Calculated properties

LAK on r²SCAN geometries run on bulk AlAs (F-43m) in which 3.12% of the arsenic sites are occupied by sulfur (impurity density 6.8×10²⁰ cm⁻³), periodically repeated neutral dopants, lattice constants fixed at the undoped r2SCAN values, no SOC (remark: the same calculation in HSE06 missed its lab check) finished: optical mass m_opt of the unperturbed host bands filled to the same electron concentration = 0.432 mₑ, unscreened Drude plasma frequency of the pure host with equivalent rigid-band electron doping = 1.48 eV